Calculations on the dissociation of adsorbed CNH to adsorbed NH and C on the Rh(111) surface with atomic carbon preadsorbed at a coverage of 4.0 nm⁻² (1.01 nm² cell) with r²SCAN+rVV10//rev-vdW-DF2 (remark: not checked against measurements; the layer rearranges into a higher form than its reference, and a lower one may exist; the slab's lower magnetic state isn't used) yield a surface reaction energy ΔE, each adsorbate in its own cell of 0.22 eV.
Calculations on the reaction Ru(tmm)(CO)2* → Ru(CO)2* + tmm* on Ru(0001) (tmm: trimethylenemethane) with RPBE//rev-vdW-DF2 (remark: this method puts whole depositions too far uphill) yield a surface reaction energy ΔE, each adsorbate in its own cell of -0.10 eV.
Calculations on Mo((CH3)3CN)2* → Mo((CH3)3CN)* + (CH3)3CN* on the Mo(321) surface with r²SCAN+rVV10//rev-vdW-DF2 (remark: this method puts whole depositions too far uphill) yield a surface reaction energy ΔE, each adsorbate in its own cell of -0.03 eV.
Calculations on the reaction N-H* + SnCl4 → N-SnCl3* + HCl on NH2/OH/NH-terminated amorphous Si2N2O (1.7, 3.4 and 3.4 groups/nm², respectively) (1.18 nm² cell) with rev-vdW-DF2//r²SCAN+rVV10 (remark: not checked against measurements; its edge-sharing tetrahedra may be unusually reactive; one patch of a glass that a learned potential made; the slab has a lower form) yield a reaction energy to the fully separated products, referenced to the separated reactants of 0.21 eV.
Calculations on the reaction Mo(cht)(CO)3 → C10H7MoO3* + H* (by C-H scission; Mo(cht)(CO)3 = tricarbonyl(cycloheptatriene)molybdenum) at a full inhibitor layer of (dimethylamino)trimethylsilane (bound by SiMe3(NMe2) → SiC5H14N* + ½ H2; 2.0 per nm²), less one molecule per cell, on clean (110) facet of W (1.48 nm² cell) with optB88-vdW//r²SCAN+rVV10 (remark: not checked against measurements; other bonds change too) yield a reaction energy with the products still adsorbed, referenced to the separated reactants of -5.12 eV.
Calculations on the reaction aniline → NHPh* + H* (by N-H scission) on clean (0001) facet of Co (0.84 nm² cell) with RPBE//r²SCAN+rVV10 (remark: not checked against measurements) yield a reaction energy before product desorption, relative to the separated reactants, with the surface annealed of 0.31 eV.
Calculations on the reaction Ta(Cp)* → Ta* + (Cp)* on N-terminated ε-TaN(10-11) with rev-vdW-DF2 (remark: this method puts whole depositions too far uphill) yield a surface reaction energy ΔE, each adsorbate in its own cell of 1.32 eV.
Calculations on the reaction [C4H9O3P]H* + HfCp(NMe2)3 → [C4H9O3P]Hf(C5H5)(NMe2)2* + HNMe2 (HfCp(NMe2)3 = (cyclopentadienyl)tris(dimethylamido)hafnium) at a full inhibitor layer of butylphosphonic acid (bound by BuPO3H2 + OH* → PC4H10O3* + H2O; 3.4 per nm²) on a-SiO2 slab with 4.1 surface OH per nm² (1.45 nm² cell) with optB88-vdW//r²SCAN+rVV10 (remark: not checked against measurements; one patch of a glass that a learned potential made; the slab has a lower form) yield a reaction energy with the products still adsorbed, referenced to the separated reactants of -2.26 eV and a reaction energy to the fully separated products, referenced to the separated reactants of -1.71 eV.
With optB88-vdW//r²SCAN+rVV10, we obtain for the reaction N-H* + SiH3(NiPr2) → N-SiH2(NiPr2)* + H2 (SiH3(NiPr2) = (diisopropylamino)silane) on amorphous Si3N4 with 4.3 NH2 and 4.3 NH per nm² (1.16 nm² cell) (remark: not checked against measurements; its edge-sharing tetrahedra may be unusually reactive; one patch of a glass that a learned potential made; the slab has a lower form) a reaction energy with the products still adsorbed, referenced to the separated reactants of -1.05 eV, a reaction energy to the fully separated products, referenced to the separated reactants of -0.99 eV, an overall reaction energy, separated reactants to separated products (annealed surface) of -1.25 eV and a ΔE_des (gaseous product) of 0.06 eV.
With r²SCAN+rVV10//rev-vdW-DF2, we obtain for the reaction MoHCp2* → MoCp2* + H* on Mo/N-terminated β-Mo2N(001) (remark: this method puts whole depositions too far uphill) a surface reaction energy ΔE, each adsorbate in its own cell of -0.17 eV.
With rev-vdW-DF2//r²SCAN+rVV10, we obtain for the reaction [C4H9O3P]H* + RuO4 → [C4H9O3P]ORuO2(OH)* at a full inhibitor layer of butylphosphonic acid (bound by BuPO3H2 → PC4H10O3* + ½ H2; 5.6 per nm²) on clean TiN(100) (1.78 nm² cell) (remark: not checked against measurements; its electronic state is in doubt) a reaction energy with the products still adsorbed, referenced to the separated reactants of -1.20 eV.
Calculations on the surface reaction NbF2_ads + H_ads → NbF_ads + HF_ads on Si-terminated NbSi2(10-12) with optB88-vdW//rev-vdW-DF2 (remark: this method puts whole depositions too far uphill; the surface itself rearranges) yield a surface reaction energy ΔE, each adsorbate in its own cell of 1.24 eV.
With rev-vdW-DF2//r²SCAN+rVV10, we obtain for the reaction BH2* → BH* + H* (decomposition of an adsorbed fragment; the group's H moves to a surface Si atom that is three or more bonds from its site, and its B atom bonds to a surface Si atom that is two bonds from its site) at the two atoms of one dimer (Si-BH2 and Si-H) on otherwise clean Si(001)-2×1 with in-plane strain ε∥ = −1.5% (2.29 nm² cell) (remark: not checked against measurements; the initial surface has a lower form; the surface rearranged as it relaxed) an energy of reaction to the product, lowest-energy site found of -0.98 eV.
Calculations on the reaction Sc(CH3C(O)CHC(CH2)O)(acac)2* → Sc(acac)2* + CH3C(O)CHC(CH2)O* on Al/Sc-terminated Al3Sc(111) (acac: acetylacetonate) with optB88-vdW//rev-vdW-DF2 (remark: this method puts whole depositions too far uphill) yield a surface reaction energy ΔE, each adsorbate in its own cell of 0.13 eV.
With RPBE//rev-vdW-DF2, we obtain for Al(N(CH3)2)F* → Al(N(CH3)2)* + F* on Al-terminated Al3Ti(110) (remark: this method puts whole depositions too far uphill) a surface reaction energy ΔE, each adsorbate in its own cell of 0.98 eV.
Calculations on the reaction Al(Me-amd)* → Al* + Me-amd* on Ir(111) (Me-amd: N,N'-dimethylacetamidinate) with r²SCAN+rVV10//rev-vdW-DF2 (remark: this method puts whole depositions too far uphill) yield a surface reaction energy ΔE, each adsorbate in its own cell of 0.34 eV.
Calculations on the reaction Al(CH3)Cl* → AlCl* + CH3* on Ni(111) with r²SCAN+rVV10//rev-vdW-DF2 (remark: this method puts whole depositions too far uphill) yield a surface reaction energy ΔE, each adsorbate in its own cell of -0.14 eV.
With RPBE//r²SCAN+rVV10, we obtain for the etch step *CuF + *F → CuF2(g) (the Cu is an adatom, and takes F from the terrace) on Cu(111) bearing 1.1 terrace F per nm² (0.88 nm² cell) (remark: not checked against measurements) a ΔE_rxn before desorption of the products of -0.44 eV.
Calculations on the ligand transfer F* + TiCl4 → Cl* + TiFCl3, which hands Cl to a top Zn atom (originally bonded to 4 F and 1 O) on surface-fluorinated wurtzite ZnO(10-10), θ(F) = 11.9 nm⁻² (1.34 nm² cell) with RPBE//r²SCAN+rVV10 (remark: not checked against measurements; the surface is metastable, as it has a lower form) yield an energy of the separated products relative to the separated reactants of -0.62 eV and a final-state energy before desorption, relative to the separated reactants of 1.09 eV.
Calculations on the reaction Me-amd* → CH3NC(CH3)NCH2* + H* on Al/Co-terminated CoAl(110) (Me-amd: N,N'-dimethylacetamidinate) with r²SCAN+rVV10//rev-vdW-DF2 (remark: not checked against measurements; the slab's lower magnetic state isn't used) yield a surface reaction energy ΔE, each adsorbate in its own cell of -0.49 eV.
Calculations on the reaction O-H* + HfCl4 → O-HfCl3* + HCl at a full inhibitor layer of acetic acid (bound by AcOH + OH* → C2H3O2* + H2O; 5.7 per nm²), less one molecule per cell, on native cobalt oxide, modelled as wurtzite CoO(0001) with 5.7 bridging OH/nm² (1.40 nm² cell) with r²SCAN+rVV10 (remark: not checked against measurements) yield a reaction energy to the fully separated products, referenced to the separated reactants of -0.58 eV.
With r²SCAN+rVV10//rev-vdW-DF2, we obtain for COH(ads) → CO(ads) + H(ads) on Si-terminated Mo3Si(110) (remark: not checked against measurements) a surface reaction energy ΔE, each adsorbate in its own cell of -1.10 eV.
Calculations on the reaction Al(Me-amd)(CH3)* → Al(CH3)* + Me-amd* on Al-terminated θ-CuAl2(001) (Me-amd: N,N'-dimethylacetamidinate) with optB88-vdW//rev-vdW-DF2 (remark: this method puts whole depositions too far uphill) yield a surface reaction energy ΔE, each adsorbate in its own cell of 0.40 eV.
Calculations on the reaction O-H* + MoO2Cl2 → O-MoO2Cl* + HCl at a full inhibitor layer of pivalic acid (bound by tBuCOOH + OH* → C5H9O2* + H2O; 3.6 per nm²), less one molecule per cell, on a-Al2O3 slab with 7.2 surface OH per nm² (1.11 nm² cell) with HSE06-D3(BJ)//r²SCAN+rVV10 (remark: not checked against measurements; one patch of a glass that a learned potential made; the slab has a lower form) yield a reaction energy to the fully separated products, referenced to the separated reactants of -0.33 eV.
With rev-vdW-DF2, we obtain for AlCl_ads + H_ads → Al_ads + HCl_ads on aluminum-terminated Al3Ta(110) (remark: this method puts whole depositions too far uphill) a surface reaction energy ΔE, each adsorbate in its own cell of 1.00 eV.
With r²SCAN+rVV10//rev-vdW-DF2, we obtain for the elementary step *CH3NH → *CH3N + *H on the Ni/Si-terminated (010) facet of NiSi in the cell setting with b < a < c (remark: not checked against measurements) a surface reaction energy ΔE, each adsorbate in its own cell of -0.37 eV.
Calculations on the reaction Si-H + CH3OH → Si-OCH3 + H2 of one molecule with one Si-H bond in hydrogenated silicon nitride glass (SiN:H, H atomic fraction 20%) represented by Si44N62H26 (mean over 3 typical bonds) with PBE0-D3(BJ) on r²SCAN+rVV10 geometries (remark: the same calculation in r2SCAN+rVV10 missed its lab check on reaction energies; the glass is a bond-switching model) yield an energy of reaction (referenced to the free gas and pristine glass, with the byproduct desorbed to the gas phase, negative when favorable) of -0.55 eV.
Calculations on the elementary step CNH* → NH* + C* on the Si termination of C49-TiSi2(021) in the a < c < b cell setting with r²SCAN+rVV10//rev-vdW-DF2 (remark: not checked against measurements) yield a surface reaction energy ΔE, each adsorbate in its own cell of -1.42 eV.